DFT results

polar Pca2₁ phase of Hf0.5Zr0.5O2 with 3.12 cat.% Sr and 6.25 cat.% Ta, fully relaxed, single Zr15Hf14Ta2SrO64 SQS by r2SCAN+rVV10 => effective coordination number of Sr 6.9, mean bond length around Sr 2.383 Å, effective coordination number of O 3.3, mean bond length around O 2.132 Å
m-phase Hf0.5Zr0.5O2 (P21/c) containing strontium at 6.25% and tungsten at 6.25% of all cations, fully relaxed, single Hf14Zr14Sr2W2O64 SQS by r2SCAN+rVV10 => effective coordination number of Sr 6.7, mean bond length around Sr 2.371 Å, effective coordination number of Hf 6.6, mean bond length around Hf 2.126 Å, effective coordination number of Zr 6.6, mean bond length around Zr 2.140 Å